DFT results

Compound & Symmetry & Method & Remark & Result \\
\hline
GdBiO$_{3}$ & Cm, No. 8 & PBEsol & - & VRH shear modulus G 24.49 GPa; VRH-averaged elastic modulus E 64.64 GPa; highest spin moment of any atom 6.838 Bohr magnetons; VRH Poisson's ratio 0.320 \\
Sc2GeO5 & I41/amd & MACE-MPA-0 (machine-learned potential) & - & VRH shear modulus G 71.28 GPa; VRH-averaged elastic modulus E 184.1 GPa; elastic stiffness c11 305.8 GPa; elastic stiffness c12 112.4 GPa; elastic stiffness c13 95.32 GPa; elastic stiffness c33 170.2 GPa \\
ScPtIn$_{2}$ & Cmcm, No. 63 & PET-MAD-S 1.6 (machine-learned potential) & - & VRH shear modulus G 25.11 GPa; VRH-averaged elastic modulus E 69.04 GPa; VRH Poisson's ratio 0.375; polycrystalline longitudinal sound velocity 3.651 km s⁻¹; shear sound speed (polycrystalline) 1.633 km s⁻¹; Debye temperature from elastic wave velocities 199.7 K \\
Pt$_{7}$Au$_{2}$ & P$\bar{3}$1m, No. 162 & EAM (force field) & - & VRH shear modulus G 43.66 GPa; VRH-averaged elastic modulus E 122.0 GPa; elastic stiffness c11 272.5 GPa; elastic stiffness c12 165.6 GPa; elastic stiffness c13 153.7 GPa; elastic stiffness c33 297.6 GPa \\
ScAgS2 & P3m1 & r²SCAN & - & VRH shear modulus G 20.63 GPa; VRH-averaged elastic modulus E 56.63 GPa; elastic stiffness c11 114.3 GPa; elastic stiffness c12 47.36 GPa; elastic stiffness c13 55.55 GPa; elastic stiffness c33 124.1 GPa \\
Cu$_{4}$Si$_{2}$Te$_{3}$Se$_{3}$ & P1, No. 1 & PET-OMAD-S (machine-learned potential) & - & VRH shear modulus G 26.20 GPa; VRH-averaged elastic modulus E 69.19 GPa; Γ-point frequency of the computational cell's topmost phonon branch 387.9 cm^-1; Cu$_{2}$SiSe$_{3}$–Cu$_{2}$SiTe$_{3}$ mixing energy (Cc endmembers as reference) 11.74 meV/atom; VRH Poisson's ratio 0.321; polycrystalline longitudinal sound velocity 4.190 km s⁻¹ \\
Ba3P2O2Se6 & P-3m1 & PBEsol & - & VRH shear modulus G 11.79 GPa; VRH-averaged elastic modulus E 31.48 GPa; elastic stiffness c11 37.14 GPa; elastic stiffness c12 25.66 GPa; elastic stiffness c13 20.96 GPa; elastic stiffness c33 91.78 GPa \\
Sr$_{2}$NiCu$_{3}$Si$_{2}$ & P3m1, No. 156 & MACE-MPA-0 (machine-learned potential) & - & VRH shear modulus G 34.66 GPa; VRH-averaged elastic modulus E 87.74 GPa; elastic stiffness c11 167.8 GPa; elastic stiffness c12 57.10 GPa; elastic stiffness c13 15.04 GPa; elastic stiffness c33 91.84 GPa \\
Ba$_{3}$ScO & Pm$\bar{3}$m, No. 221 & MACE-MPA-0 (machine-learned potential) & - & VRH shear modulus G 13.05 GPa; VRH-averaged elastic modulus E 33.00 GPa; elastic stiffness c11 35.68 GPa; elastic stiffness c12 17.22 GPa; elastic stiffness c44 16.45 GPa; VRH Poisson's ratio 0.265 \\
Pt$_{3}$PdNi$_{4}$ & P4mm, No. 99 & EAM (force field) & - & VRH shear modulus G 56.95 GPa; VRH-averaged elastic modulus E 156.1 GPa; elastic stiffness c11 291.2 GPa; elastic stiffness c12 142.5 GPa; elastic stiffness c13 181.3 GPa; elastic stiffness c33 221.1 GPa \\
CsRb$_{2}$Ag$_{3}$Bi$_{2}$ & R$\bar{3}$m, No. 166 & HSE06 & - & VRH shear modulus G 7.96 GPa; VRH-averaged elastic modulus E 20.42 GPa; elastic stiffness c11 26.11 GPa; elastic stiffness c12 9.12 GPa; elastic stiffness c13 10.66 GPa; elastic stiffness c33 28.01 GPa \\
FeGe$_{2}$ & P4$_{2}$/mnm, No. 136 & PET-OMat-S (machine-learned potential) & - & VRH shear modulus G 60.55 GPa; VRH-averaged elastic modulus E 155.3 GPa; elastic stiffness c11 172.1 GPa; elastic stiffness c12 139.6 GPa; elastic stiffness c13 60.38 GPa; elastic stiffness c33 209.1 GPa \\
RhPdAgIn & F$\bar{4}$3m, No. 216 & MACE-MPA-0 (machine-learned potential) & - & VRH shear modulus G 34.40 GPa; VRH-averaged elastic modulus E 94.85 GPa; elastic stiffness c11 142.3 GPa; elastic stiffness c12 124.2 GPa; elastic stiffness c44 76.53 GPa; VRH Poisson's ratio 0.379 \\
Fe$_{6}$PdNi$_{5}$ & Cmmm, No. 65 & MACE-MPA-0 (machine-learned potential) & - & VRH shear modulus G 78.15 GPa; VRH-averaged elastic modulus E 204.0 GPa; VRH Poisson's ratio 0.305; polycrystalline longitudinal sound velocity 5.696 km s⁻¹; shear sound speed (polycrystalline) 3.015 km s⁻¹; Debye temperature from elastic wave velocities 440.3 K \\
FeCuO$_{3}$ & R$\bar{3}$, No. 148 & PBEsol & not the ground state & VRH shear modulus G 39.92 GPa; VRH-averaged elastic modulus E 111.9 GPa; elastic stiffness c11 321.5 GPa; elastic stiffness c12 164.5 GPa; elastic stiffness c13 134.7 GPa; elastic stiffness c33 232.3 GPa \\
chalcopyrite LiGaSe$_{2}$ & - & PET-MAD-S 1.6+D3(BJ) (machine-learned potential) & - & VRH shear modulus G 19.00 GPa; VRH-averaged elastic modulus E 49.15 GPa; elastic stiffness c11 55.17 GPa; elastic stiffness c12 27.08 GPa; elastic stiffness c13 34.18 GPa; elastic stiffness c33 56.93 GPa \\
NbVAl2 & P4/mmm & MACE-MPA-0 (machine-learned potential) & doubtful: the cell is unstable against strain in DFT & VRH shear modulus G 52.52 GPa; VRH-averaged elastic modulus E 142.8 GPa; elastic stiffness c11 195.4 GPa; elastic stiffness c12 178.3 GPa; elastic stiffness c13 130.4 GPa; elastic stiffness c33 254.6 GPa \\
Sc$_{4}$HfN$_{5}$ & Immm, No. 71 & PET-OMAD-S (machine-learned potential) & - & VRH shear modulus G 173.8 GPa; VRH-averaged elastic modulus E 405.9 GPa; VRH Poisson's ratio 0.168; polycrystalline longitudinal sound velocity 8.260 km s⁻¹; shear sound speed (polycrystalline) 5.220 km s⁻¹; Debye temperature from elastic wave velocities 765.4 K \\
Ta4PtNi & P4/mcc & EAM (force field) & - & VRH shear modulus G 48.56 GPa; VRH-averaged elastic modulus E 132.9 GPa; elastic stiffness c11 226.4 GPa; elastic stiffness c12 179.6 GPa; elastic stiffness c13 128.0 GPa; elastic stiffness c33 204.1 GPa \\
FeSbO$_{4}$ & Cmmm, No. 65 & PET-OMat-S (machine-learned potential) & - & VRH shear modulus G 83.63 GPa; VRH-averaged elastic modulus E 216.6 GPa; VRH Poisson's ratio 0.295; polycrystalline longitudinal sound velocity 7.041 km s⁻¹; shear sound speed (polycrystalline) 3.796 km s⁻¹; Debye temperature from elastic wave velocities 558.6 K \\
Rb$_{2}$PdH$_{4}$ & I4/mmm, No. 139 & HISS & - & VRH shear modulus G 6.80 GPa; VRH-averaged elastic modulus E 17.58 GPa; elastic stiffness c11 22.44 GPa; elastic stiffness c12 9.15 GPa; elastic stiffness c13 9.14 GPa; elastic stiffness c33 28.96 GPa \\
Pd$_{3}$In & Pmmn, No. 59 & PET-OMat-S (machine-learned potential) & - & VRH shear modulus G 35.87 GPa; VRH-averaged elastic modulus E 99.12 GPa; VRH Poisson's ratio 0.382; polycrystalline longitudinal sound velocity 4.138 km s⁻¹; shear sound speed (polycrystalline) 1.811 km s⁻¹; Debye temperature from elastic wave velocities 239.3 K \\
Cu12InGaSn2 & P-6m2 & MACE-MPA-0 (machine-learned potential) & - & VRH shear modulus G 38.41 GPa; VRH-averaged elastic modulus E 103.4 GPa; elastic stiffness c11 159.7 GPa; elastic stiffness c12 88.50 GPa; elastic stiffness c13 84.85 GPa; elastic stiffness c33 176.5 GPa \\
Nb3Ir4Zn & P4/mmm & PET-OMat-S (machine-learned potential) & - & VRH shear modulus G 84.23 GPa; VRH-averaged elastic modulus E 224.7 GPa; elastic stiffness c11 341.0 GPa; elastic stiffness c12 137.9 GPa; elastic stiffness c13 186.9 GPa; elastic stiffness c33 329.0 GPa \\